Zr5Se4 [I4/m] (+2% uniaxial strain along [110]) was studied in PET-MAD-S 1.6 (machine-learned potential), where its elastic strain energy equals 3.019 meV/atom and its axial stress under uniaxial loading (tensile positive) equals 2.129 GPa.
YPt2B2C [I4/mmm] (uniaxial strain ε = +2% along [001]) was studied in r2SCAN+SOC, where its DOS within ~0.2 eV of EF equals 0.353 states/eV per atom, its elastic strain energy equals 4.989 meV/atom and its axial stress under uniaxial loading (tensile positive) equals 6.300 GPa.
Within MVS, CrCo2Ge [Fm-3m] (-4.5% biaxial strain parallel to (110), zero out-of-plane strain) is found to have a magnetic moment of 1.0 μB per atom.
Within DFT (LDA), HgInGa4S8 [P-42m] is found to have a DOS within ~0.4 eV of EF of 0.181 states/eV per atom.